DFT results

At the rev-vdW-DF2 level, the elementary step SiI2CH3* → SiICH3* + I* on the Si-terminated ZrSi2(021) surface, axes c < a < b shows a Si-I distance in the transition state (breaking bond) of 2.91 Å, a magnitude of the transition state's imaginary frequency (rigid slab) of 138 cm-1, a net Bader charge on the adsorbate in the transition state of -0.46 e and a zero-point correction to the forward barrier of -0.02 eV.

According to rev-vdW-DF2, the decomposition of surface-bound SiH2I2 to surface-bound SiH2I and iodine adatom on Mo(111) (remark: it probably has a faster way to split; the saddle is mainly another motion than the bond's breaking; a reactant or product has no intact minimum; further bonds break past the saddle) has a Si-I distance in the transition state (breaking bond) of 2.60 Å, a magnitude of the transition state's imaginary frequency (rigid slab) of 50 cm-1, a net Bader charge on the adsorbate in the transition state of -0.30 e and a zero-point correction to the forward barrier of -0.01 eV.

According to rev-vdW-DF2, *SiCl2I → *SiCl2 + *I on the Co/Si-terminated CoSi2(110) facet has a Si-I distance in the transition state (breaking bond) of 3.42 Å, a magnitude of the transition state's imaginary frequency (rigid slab) of 7 cm-1, a net Bader charge on the adsorbate in the transition state of -0.11 e and a zero-point correction to the forward barrier of -0.01 eV.

According to rev-vdW-DF2, SiH2I2* → SiH2I* + I* on Co/Si-terminated CoSi(100) with 1.3 iPr-amd per nm² (1.56 nm² cell, iPr-amd: N,N'-diisopropylacetamidinate) has a Si-I distance in the transition state (breaking bond) of 3.36 Å, a magnitude of the transition state's imaginary frequency (rigid slab) of 113 cm-1, a net Bader charge on the adsorbate in the transition state of -0.48 e and a zero-point correction to the forward barrier of -0.02 eV.